Computed values

* CsRhP<sub>2</sub>S<sub>7</sub> (C2): r2SCAN+rVV10 formation energy -0.6 eV/atom
* Ti<sub>3</sub>Co<sub>20</sub>B<sub>6</sub> (Fm-3m): r²SCAN formation energy -0.3 eV/atom